At the r²SCAN+rVV10 level, the (101) chalcopyrite cadmium silicon arsenide surface shows a surface energy of 0.9 J/m². At the r²SCAN+rVV10 level, the (021) InBiBa2S5 surface (Cmc2_1) shows a surface energy of 0.7 J/m². According to r²SCAN+rVV10, the (102) SnGa4As2Se surface (I-42m) has a surface energy of 0.7 J/m². At the r2SCAN level, the (211) surface of Tl2Pt2O7 (Fd-3m) (remark: may be polar) shows a surface energy of 1.8 J/m². According to r2SCAN, the (11-26) ordered KTa0.75Nb0.25O3 surface (R-3m) has a surface energy of 1.1 J/m². According to r2SCAN, the (101) ZnY3N surface (Pnma) has a surface energy of 1.3 J/m². At the r2SCAN level, the (211) Pd5Fe4 surface (I4/mmm) shows a surface energy of 1.8 J/m². At the r2SCAN level, the (20-1) Re2Ho2C3 surface (C2/m) shows a surface energy of 2.3 J/m². At the r2SCAN level, the (110) surface of MnPtSb (F-43m) shows a surface energy of 1.1 J/m². At the r2SCAN level, the (105) Ni3Fe2 surface (I4/mmm) shows a surface energy of 2.3 J/m². At the r²SCAN+U level, the (0001) Ni2NaIO6 surface (R-3) shows a surface energy of 0.4 J/m². At the r²SCAN+rVV10 level, the (21-1) surface of BiInTa2O8 (P2/c) shows a surface energy of 1.0 J/m². At the r2SCAN level, the (100) Be3Ti5 surface (P4/mmm) shows a surface energy of 2.5 J/m². According to r2SCAN, the (02-21) AlFe5Mn2 surface (R-3m) (remark: perhaps lowered by a distortion) has a surface energy of 2.2 J/m². At the r2SCAN level, the (110) AlCd2AgSe4 surface (I-42m) shows a surface energy of 0.4 J/m². At the r2SCAN level, the (11-21) Zr3O surface (P6_322) shows a surface energy of 1.8 J/m². According to r2SCAN, the (101) Ga3ZnLa surface (I4mm) has a surface energy of 1.1 J/m². According to r²SCAN+rVV10, the (100) Sn2Ca3O7 surface (Cmc2_1) has a surface energy of 1.1 J/m². According to r2SCAN, the (001) CrNdSrO4 surface (I4mm) (remark: may be polar) has a surface energy of 1.2 J/m². According to r2SCAN, the (112) InPd5P surface (P4/mmm) has a surface energy of 1.4 J/m². At the r²SCAN+rVV10 level, the (010) CdAg2SiS4 surface (Pc) shows a surface energy of 0.4 J/m². At the r2SCAN level, the (110) Hf5Si4 surface (P4_12_12) shows a surface energy of 2.0 J/m². According to r2SCAN, the (001) surface of W2B (I4/mcm) has a surface energy of 3.2 J/m². According to r2SCAN, the (211) surface of ScTaOs2 (Fm-3m) has a surface energy of 3.2 J/m².